{"formula": "monoclinic zirconium(IV) oxide", "sg": "P2₁/c, No. 14", "case": "germanium incorporated on the zirconium sublattice paired with an oxygen vacancy defect, charge 0, on the O site with 3 Zr at 2.05 to 2.16 Å, atom: Zr with 6 O at 2.02 to 2.17 Å, 2.2 Å from the defect", "xc": "r2SCAN ΔSCF", "remark": "such values missed their lab check, which had only other elements", "core-level Zr 3d binding-energy shift (relative to the perfect crystal) [eV]": 0.22, "initial-state part of the Zr 3d shift (relative to the perfect crystal) [eV]": 0.27, "final-state (screening) part of the Zr 3d shift (relative to the perfect crystal) [eV]": -0.05}